{"compound": "Sn₃TiS₆Te₂", "space_group": "P3m1, no. 156", "system": "under uniaxial strain of -3% in the [112̄0] direction", "method": "mTASK", "electronic DOS in a window of about ±0.4 eV centered on the Fermi energy [states/eV per atom]": 0.195}
{"compound": "cobalt arsenide (CoAs)", "space_group": "Pnma, no. 62", "method": "optB88-vdW", "electronic DOS in a window of about ±0.4 eV centered on the Fermi energy [states/eV per atom]": 0.658}
{"compound": "HfNb₃Ta₂C₆", "space_group": "P3m1, no. 156", "system": "cell parameters taken from Ta₂Nb₃VC₆", "method": "r²SCAN", "electronic DOS in a window of about ±0.4 eV centered on the Fermi energy [states/eV per atom]": 0.296}
{"compound": "GaIn₅Pd₂Ir₄", "space_group": "I4/mmm, no. 139", "method": "GGA-PBEsol", "electronic DOS in a window of about ±0.4 eV centered on the Fermi energy [states/eV per atom]": 0.273, "Hill shear modulus [GPa]": 60.24, "VRH Young's modulus [GPa]": 162.7, "frequency of the highest optical mode at Γ in the computed cell [cm^-1]": 213.8, "ΔE_mix vs. P4/mmm Ir₂PdGa₃ and P4/mmm Ir₂PdIn₃ [meV atom⁻¹]": 7.555, "polycrystalline Poisson's ratio ν (Hill average)": 0.350}
{"compound": "In₃Ag₆Nb₂Ta", "space_group": "Cmmm, no. 65", "method": "optB88-vdW", "electronic DOS in a window of about ±0.4 eV centered on the Fermi energy [states/eV per atom]": 0.594}
{"compound": "Al₂LaCaSi₂", "space_group": "C2/m, no. 12", "method": "r2SCAN+SOC", "electronic DOS in a window of about ±0.4 eV centered on the Fermi energy [states/eV per atom]": 0.411}
{"compound": "Al₆Ir₂CoNb₃", "space_group": "Cmmm, no. 65", "method": "HSE", "electronic DOS in a window of about ±0.4 eV centered on the Fermi energy [states/eV per atom]": 0.245}
{"compound": "MoNb₇Ta₄", "space_group": "I4/mmm, no. 139", "method": "BEEF-vdW", "electronic DOS in a window of about ±0.4 eV centered on the Fermi energy [states/eV per atom]": 1.331, "ΔE_mix vs. P4/mmm TaMo₂ and P4/mmm TaNb₂ [meV atom⁻¹]": 0.130}